Simulation summary

m-hafnium dioxide, Al substituting for Hf adjacent to Nb substituting for Hf, in its lowest form at each charge | DFT-HSE06 (remark: the supercell may bias an open shell's anisotropy; not checked against measurements) | lowest diagonal component of the elastic dipole tensor in its principal axes, for charge state -1 and a Fermi level at the valence band edge (positive if it swells the crystal) -20.0 eV | intermediate principal value of the elastic dipole tensor (positive = expansive) for charge state -1, Fermi level at the VBM -6.7 eV | maximum eigenvalue of the elastic dipole tensor Pij for q = -1 and EF = E_VBM (positive = expansive) -3.1 eV
wurtzite gallium(III) nitride, Cd substituting for Ga adjacent to F substituting for N, in its lowest form at each charge | DD-r2SCAN (remark: not checked against measurements) | lowest diagonal component of the elastic dipole tensor in its principal axes, for charge state -1 and a Fermi level at the valence band edge (positive if it swells the crystal) 9.1 eV | intermediate principal value of the elastic dipole tensor (positive = expansive) for charge state -1, Fermi level at the VBM 12.7 eV | maximum eigenvalue of the elastic dipole tensor Pij for q = -1 and EF = E_VBM (positive = expansive) 24.4 eV
3C-silicon carbide, Pt substituting for Si, in its lowest form at each charge | DFT-HSE06 (remark: not checked against measurements) | lowest diagonal component of the elastic dipole tensor in its principal axes, for charge state +1 and a Fermi level at the valence band edge (positive if it swells the crystal) 6.3 eV | intermediate principal value of the elastic dipole tensor (positive = expansive) for charge state +1, Fermi level at the VBM 6.3 eV | maximum eigenvalue of the elastic dipole tensor Pij for q = +1 and EF = E_VBM (positive = expansive) 12.7 eV
wurtzite aluminum nitride (space group P63mc), Y substituting for Al adjacent to Zr substituting for Al, in its lowest form at each charge | DFT-r2SCAN (remark: not checked against measurements) | lowest diagonal component of the elastic dipole tensor in its principal axes, for charge state +1 and a Fermi level at the valence band edge (positive if it swells the crystal) 26.0 eV | intermediate principal value of the elastic dipole tensor (positive = expansive) for charge state +1, Fermi level at the VBM 28.6 eV | maximum eigenvalue of the elastic dipole tensor Pij for q = +1 and EF = E_VBM (positive = expansive) 28.8 eV